Calculated properties

formula, space group, method, result
Ba₂BiAs₂, "Fmmm, orthorhombic", PBE, net magnetization 0.00 μB/atom
Rb2KYF6, Fm-3m, HSE06, E_f -3.42 eV per atom